Task: estimate the r²SCAN result for Mg2Hg2SSe3 (No. 156) (-1% biaxial strain in the (10-10) plane).
Answer: energy relative to the unstrained cell 1.178 meV/atom and mean in-plane stress, positive in tension -0.702 GPa

Task: estimate the GGA-PBEsol result for HfZrV10 (No. 12) (+1.6% biaxial strain in the (001) plane) (remark: doubtful).
Answer: energy relative to the unstrained cell 2.401 meV/atom